{"formula": "Ti2IrGa", "sg": "Cmmm", "xc": "r2SCAN", "average QTAIM charge of Ti [e]": 1.27, "average QTAIM charge of Ir [e]": -1.84, "average QTAIM charge of Ga [e]": -0.70}
{"formula": "YHf₂Ga₄", "sg": "#139", "xc": "r2SCAN", "average QTAIM charge of Y [e]": 1.60, "average QTAIM charge of Hf [e]": 1.04, "average QTAIM charge of Ga [e]": -0.92}
{"formula": "La₂MgCoZn", "sg": "#123", "xc": "r2SCAN", "average QTAIM charge of La [e]": 0.96, "average QTAIM charge of Mg [e]": -0.39, "average QTAIM charge of Co [e]": -1.04, "average QTAIM charge of Zn [e]": -0.49}
{"formula": "Ti₅Pt₄Ga", "sg": "#123", "xc": "r2SCAN", "average QTAIM charge of Ti [e]": 1.34, "average QTAIM charge of Pt [e]": -1.42, "average QTAIM charge of Ga [e]": -1.02}
{"formula": "C4H6N6O", "sg": "Cc", "xc": "r²SCAN+rVV10", "average QTAIM charge of C [e]": 1.18, "average QTAIM charge of H [e]": 0.40, "average QTAIM charge of O [e]": -1.26, "average QTAIM charge of N [e]": -0.98}
{"formula": "Ti₃O₅(SeO₃)", "sg": "#1", "xc": "r2SCAN", "average QTAIM charge of Ti [e]": 2.33, "average QTAIM charge of Se [e]": 2.11, "average QTAIM charge of O [e]": -1.14}
{"formula": "LaCeY₂N₄", "sg": "#10", "xc": "r2SCAN", "average QTAIM charge of La [e]": 1.74, "average QTAIM charge of Ce [e]": 1.83, "average QTAIM charge of Y [e]": 1.96, "average QTAIM charge of N [e]": -1.87}
{"formula": "RbCeZnS₃", "sg": "#63", "xc": "r²SCAN+rVV10", "average QTAIM charge of Rb [e]": 0.83, "average QTAIM charge of Ce [e]": 1.87, "average QTAIM charge of Zn [e]": 0.84, "average QTAIM charge of S [e]": -1.18}
{"formula": "Sc₅RhAu₄", "sg": "#123", "xc": "r2SCAN", "average QTAIM charge of Sc [e]": 1.64, "average QTAIM charge of Rh [e]": -1.69, "average QTAIM charge of Au [e]": -1.63}
{"formula": "ZrRhAu", "sg": "P63/mmc", "xc": "r2SCAN", "average QTAIM charge of Zr [e]": 1.75, "average QTAIM charge of Rh [e]": -1.00, "average QTAIM charge of Au [e]": -0.75}
{"formula": "D019 titanium trialuminide", "xc": "r2SCAN", "average QTAIM charge of Ti [e]": 0.85, "average QTAIM charge of Al [e]": -0.28}
{"formula": "LiAgCo2F8", "sg": "Cmmm", "xc": "r²SCAN+U", "average QTAIM charge of Li [e]": 0.93, "average QTAIM charge of Ag [e]": 1.05, "average QTAIM charge of Co [e]": 1.90, "average QTAIM charge of F [e]": -0.72}
{"formula": "Mn₂NbGa", "sg": "#123", "xc": "r2SCAN", "average QTAIM charge of Mn [e]": 0.00, "average QTAIM charge of Nb [e]": 0.53, "average QTAIM charge of Ga [e]": -0.53}
{"formula": "ZnAl₄S₇", "sg": "#31", "xc": "r²SCAN+rVV10", "average QTAIM charge of Zn [e]": 0.96, "average QTAIM charge of Al [e]": 2.35, "average QTAIM charge of S [e]": -1.48}
{"formula": "Ti₄Sn₂N", "sg": "#55", "xc": "r2SCAN", "average QTAIM charge of Ti [e]": 1.14, "average QTAIM charge of Sn [e]": -1.25, "average QTAIM charge of N [e]": -2.05}
{"formula": "CaIr₂Ga₅", "sg": "#71", "xc": "r2SCAN", "average QTAIM charge of Ca [e]": 1.43, "average QTAIM charge of Ir [e]": -1.47, "average QTAIM charge of Ga [e]": 0.30}